Calculated properties

| compound | symmetry | system | method | remark | result |
|---|---|---|---|---|---|
| LiH$_{3}$As$_{2}$O$_{7}$ | C2/m | valence-band holes | HSE06+SOC | The holes are so heavy that they may hop rather than move in bands, which the calculation assumes | thermopower at 900 K for a doping level of 1e+18 cm⁻³ 886 μV/K; thermopower at 900 K for a doping level of 1e+19 cm⁻³ 688 μV/K; thermopower at 900 K for a doping level of 1e+20 cm⁻³ 490 μV/K; thermopower at 900 K for a doping level of 1e+21 cm⁻³ 294 μV/K |
| MnCrV4O12 | P1 | - | r²SCAN+U | - | magnetization M 0.00 μB/atom |
| Cs$_{2}$Au$_{2}$Se$_{3}$ | C2/c | - | r²SCAN+rVV10 | - | electric field gradient V$_{zz}$ at Au -51.1 ×10²¹ V/m²; asymmetry parameter η of the Au EFG tensor 0.07 |
| FeRu6P4 | P-6m2 | - | r²SCAN+SOC | - | magnetocrystalline anisotropy K -0.60 MJ/m³; anisotropy energy E$_{ani}$ -0.55 meV per magnetic atom |
| Co$_{3}$TeO$_{8}$ | C2/m | - | hybrid DFT (HSE06) | - | maximum absolute local magnetic moment on Co (atomic-sphere integration) 0.94 Bohr magnetons |
| Mn2(SO4)3 | R-3 | at 600 K | r²SCAN+U | - | frequency below which phonons contribute 90% of κ$_{L}$ in 100 nm grains 203 cm⁻¹ |
| MnZn$_{2}$Ge | P4/mmm | - | r²SCAN+SOC | - | magnetocrystalline anisotropy K 0.18 MJ/m³; anisotropy energy E$_{ani}$ 0.067 meV per magnetic atom |
| MgCr2Pd8 | C2/m | - | r²SCAN+SOC | - | magnetocrystalline anisotropy K 0.0010 MJ/m³; anisotropy energy E$_{ani}$ 0.0005 meV per magnetic atom |
| Y2AuSn | Amm2 | 197Au Mössbauer spectrum | DFT (r2SCAN) | - | Au quadrupole splitting -1.05 mm/s; electric field gradient V$_{zz}$ at Au -9.10 ×10²¹ V/m²; asymmetry parameter η of the Au EFG tensor 0.73 |
| K2PbP4O12 | I-4 | at 300 K | DFT (r2SCAN) | - | heat-capacity-weighted anharmonic phonon linewidth as a percentage of frequency 4.1 |
| In$_{3}$PO$_{4}$ | P6$_{3}$ | point defect In$_{\mathrm{i}}$, in the growth that favours it most | r²SCAN with HSE06 band edges | - | formation energy at the VBM for charge state +1 0.21 eV |
| K$_{6}$Si$_{2}$O$_{7}$ | P2$_{1}$/c | at 300 K | DFT (r2SCAN) | - | κ$_{L}$ ∥ a (within one 100 nm grain) 0.98 W/m·K |
| R3m MoS2(0001) on Pm-3m TlBr(110) | - | - | r²SCAN+rVV10 with HSE06 band edges | this method missed its lab check | conduction-band edge of MoS$_{2}$ above that of TlBr -0.39 eV |
| TaTe$_{2}$ (20$\bar{1}$) [C2/m] grown on Si$_{2}$N$_{2}$O (100) [Cmc2$_{1}$] | - | - | r²SCAN+rVV10 | - | interface dipole potential 0.35 eV |
| NaIrIn$_{3}$ | Cmmm | iridium-193 Mössbauer spectra | DFT (r2SCAN) | - | Ir quadrupole splitting -1.38 mm/s; electric field gradient V$_{zz}$ at Ir -8.03 ×10²¹ V/m²; asymmetry parameter η of the Ir EFG tensor 0.86 |
| MgMnP$_{2}$O$_{7}$ | C2 | - | r²SCAN+U | - | RMS atomic displacement (Mg, a axis, 298 K) 0.081 Å; rms vibrational amplitude of Mg in the b direction at 298 K 0.072 Å; rms displacement of Mg along c at 298 K 0.080 Å; RMS atomic displacement (Mn, a axis, 298 K) 0.111 Å; rms vibrational amplitude of Mn in the b direction at 298 K 0.072 Å; rms displacement of Mn along c at 298 K 0.117 Å |
| Ba2CuGa | Cm | - | r²SCAN+rVV10 | - | magnetization M 0.03 μB/atom |
| PdCu$_{3}$Au$_{3}$ | R$\bar{3}$ | - | DFT (r2SCAN) | - | electric field gradient V$_{zz}$ at Au 1.96 ×10²¹ V/m²; asymmetry parameter η of the Au EFG tensor 0.82; absolute value of the nuclear quadrupole coupling constant of gold 25.9 MHz; highest Au NQR frequency 14.3 MHz |
| TlHgGaF$_{6}$ | P312 | - | DFT (r2SCAN) | - | electric field gradient V$_{zz}$ at Hg 15.5 ×10²¹ V/m²; asymmetry parameter η of the Hg EFG tensor 0.00; absolute value of the nuclear quadrupole coupling constant of mercury 145 MHz; highest Hg NQR frequency 72.5 MHz |
| BiSb$_{3}$Te$_{6}$ | Cm | negative charge carriers (e⁻) | HSE06+SOC | - | max. power factor/τ (T = 600 K) 19 ×10¹⁰ W/(m K² s); max. power factor/τ (T = 900 K) 33 ×10¹⁰ W/(m K² s) |
| CdGe$_{x}$Si$_{1-x}$P$_{2}$ (x = 0.5) | I$\bar{4}$2d | configurationally random alloy | hybrid DFT (HSE06) | - | computed band gap bowing parameter 0.08 eV |
| La$_{2}$Pd$_{4}$AuAl$_{3}$ | P$\bar{4}$m2 | - | DFT (r2SCAN) | - | absolute value of the nuclear quadrupole coupling constant of gold 85.6 MHz; highest Au NQR frequency 42.8 MHz |
| orthorhombic BTO | - | point defect Vac$_{\mathrm{O}}$, site 4e at 0.5 0.24 0.27 | DD-RSH-CAM | further charges may be stable; By its imaginary polar vibration the perfect crystal would distort at 0 K, and these numbers are for the undistorted form | (2+/+) double donor level below the conduction band 1.09 eV |
| FeNi$_{2}$Pt$_{8}$ | C2/m | - | r²SCAN+SOC | - | magnetocrystalline anisotropy K 2.65 MJ/m³; anisotropy energy E$_{ani}$ 0.87 meV per magnetic atom; magnetocrystalline anisotropy field μ₀H_A 11 T; hardness parameter κ 3.10; theoretical limit of the magnetic energy product (BH)_max 69 kJ/m³ |